| compound | case | functional | magnitude of the transition state's imaginary frequency [cm-1] | N-H distance in the transition state (breaking bond) [Å] | Rh-C distance in the transition state (breaking bond) [Å] | C-H distance in the transition state (forming bond) [Å] | Rh-N distance in the transition state (forming bond) [Å] |
|---|---|---|---|---|---|---|---|
| the gas-phase reaction Rh(EtCp)(cod) + NH3 → Rh(NH2)(cod) + EtCpH | cod: 1,5-cyclooctadiene | PBE0-D3(BJ) | 328 | 1.725 | 3.349 | 1.169 | 2.036 |